DFT results

Within DFT-r2SCAN, MgNi3Cu2 in R3m is found to have a ΔHf of 0.02 eV/atom.

Ti3Sb in Cmme was studied in DFT-r2SCAN, where its ΔHf equals -0.39 eV/atom.